Calculated properties

| Crystal | Space group | System | Method | Remark | Result | expt. |
|---|---|---|---|---|---|---|
| NbTaIr6 | P-6m2 | - | PET-OMAD-S (machine-learned potential) | without LO-TO splitting | top optical phonon 217 cm-1 | - |
| 8H-CSi | - | shear strain of +5.4% between the [11-20] and [1-100] directions | TM | - | calculated smallest direct gap 2.576 eV | unstrained CSi (3C, F-43m): smallest direct gap 6.0 eV (298 K) |
| PbSeSnTe | Pmm2, no. 25 | under biaxial strain of +2.4% in the (001) plane, other dimensions fixed | DFT-PBEsol | - | calculated band gap 0.0 eV | - |
| SC16 AsGa | - | uniaxial strain ∥ [111]: -4.5% | GFN1-xTB (tight binding) | - | energy relative to the unstrained cell 12.06 meV/atom; uniaxial stress, positive in tension -3.872 GPa | - |